Calculated properties

Compound	Space group	System	Method	Remark	Result	observed
Ba2CaPbTi4O12	I4/mmm	-	DFT-PBEsol	-	ρ_calc 6.168 g/cm^3; ⟨dNN⟩ 2.117 Å; lattice parameter a 5.570 Å; lattice constant c 15.71 Å; average bond length from Ca to its 12 closest atoms 2.741 Å; average bond length from Pb to its 12 closest atoms 2.763 Å	-
MgGaAl14	R-3m	-	SevenNet-0 (machine-learned potential)	doubtful: it relaxed to a cell whose proportions differ from the given one's by over 8%	bulk modulus B0 71 GPa	-
YNbO4(010)	P2/c	slab thickness = 10.8 Å	DFT-r2SCAN	-	calculated band gap Eg 3.6 eV	bulk YNbO4 (C2/c): band gap = 4.1 eV
TiWSi4	F222	zirconium-for-titanium substitution, on 1 of 6 sublattice sites	DFT-PBEsol	-	lattice parameter a 4.674 Å; lattice parameter b 8.233 Å; lattice constant c 8.553 Å; mean dopant–neighbour distance over the 14 closest atoms 2.840 Å; volume change per atom 1.425 %	-
K3NaTeSO8	P3m1	-	DFT-PBEsol	-	ω_max(Γ) of the simulation cell 1104 cm⁻¹	-
KCdSb	P4/nmm	-	r2SCAN+D4	doubtful: the gap is so narrow that the bands may be crossed or inverted	calculated minimum direct band gap 0.025 eV	-
eta2-AlCu	C2/m	-	DFT-PBEsol	-	lattice parameter a 11.96 Å; lattice parameter b 4.054 Å; lattice constant c 6.829 Å	-
LaFe4Sb12	Im-3	Si substituting for Sb, 4.17% Si	DFT-PBE	-	net μ_spin per cell 2.738 μ_B; largest single-site spin moment (m_max) 0.480 μ_B	-
CsRbAu2Se2	-	(010)-oriented slab, roughly 11 angstroms thick, using the ordered phase's crystallographic axes	DFT-PBE	-	electron affinity (EA) 2.5 eV	-
AgReO4	I41/a	-	BLYP	-	calculated minimum direct band gap 2.110 eV	-
Mg4I3Br5	-	sulfur-for-iodine substitution (site 2 of 3) in a sheet, x_S = 16.7%	HSE06@PBE	-	IP 7.0 eV	-
CrTaC2	P-6	-	DFT (LDA)	-	mean atomic volume 10 Å3/atom	-
BeZnO2	P3m1	lithium-for-zinc substitution, on 1 of 9 sublattice sites	PBEsol+D3	doubtful	net μ_spin per cell 0.163 μ_B; largest single-site spin moment (m_max) 0.019 μ_B	-
Cu(110)	-	slab thickness = 6.2 Å	MEAM (force field)	-	surface formation energy 1.4 J m-2	Cu (Fm-3m): mean surface energy = 1.67 J/m² (solid-vapour, used for boundary data at 1065 C)
6R-CaSi2	-	gallium-for-silicon substitution (site 1 of 2), on 1 of 16 sublattice sites	DFT-r2SCAN	-	substitutional energy -0.3 eV	-
AgInSe2	P4/nmm	-	DFT-r2SCAN	-	density of states within about 0.2 eV of the Fermi energy 0.286 states/eV per atom	-
SnHfO3	R-3	2D form, thickness 1 layer	rev-vdW-DF2	-	⟨dNN⟩ 2.101 Å; vertical height h between the lowest and highest atoms 4.425 Å; lattice parameter a 5.402 Å	-
In2AlGaSe2Te2	Pm	-	PBE+D3(BJ)	-	average bond length from Ga to its 4 closest atoms 2.542 Å; average bond length from Al to its 4 closest atoms 2.638 Å	-
D1a MoNi4(001)	-	slab thickness = 3.5 Å	DFT-PBEsol	-	vacuum work function 5.0 eV	-
Cs2Au2Br3Cl3	Fmm2	(110) surface, 8.0 Å film	PET-OMAD-S (machine-learned potential)	-	surface formation energy 0.1 J m-2	-
Ta2NbN3	P-6	-	PET-OMat-S (machine-learned potential)	-	bulk modulus B0 299 GPa	-
MoSeTe	P63mc	sheet, 1 layer	DFT-r2SCAN	doubtful	electron affinity (EA) 3.4 eV	-
In2AlGaO6	R3	-	DFT-PBEsol	-	heat of formation -2.0 eV per atom	-
YTaO4	P21	-	DFT-PBEsol	-	lattice parameter a 5.134 Å; lattice parameter b 5.180 Å; lattice constant c 5.338 Å; ρ_calc 7.880 g/cm^3; ⟨dNN⟩ 2.036 Å; β (conventional cell) 97.61 degrees	YTaO4 (phase not stated): density = 7.5 g/cm³ (Nb-activated phosphor)